Computed values

Compound	Space group	Case	Method	Remark	Result
TaCo2Al	Fm-3m	-1% biaxial strain in the (110) plane	PBEsol	-	density 10.74 g/cm³; mean distance to the nearest neighbour 2.522 Å; shortest distance from Co to its first shell of neighbours 2.521 Å; longest distance from Co to its first shell of neighbours 2.556 Å; strain normal to the (110) plane 0.746 %
Au3Ta5	P4/mmm	-	PBEsol	-	density 18.08 g/cm³; mean distance to the nearest neighbour 2.820 Å; lattice constant a 2.820 Å; lattice constant c 17.27 Å; mean distance from the Ta site to its first shell of neighbours 3.004 Å
Zn6Sr	P4/mmm	-	r2SCAN	doubtful	density 5.782 g/cm³; mean distance to the nearest neighbour 2.607 Å
CuK5Sb2	R-3m	-	HSE06	-	density 2.873 g/cm³; mean distance to the nearest neighbour 3.178 Å; lattice constant a 5.963 Å; lattice constant c 28.30 Å; mean distance from the Sb site to its first shell of neighbours 2.500 Å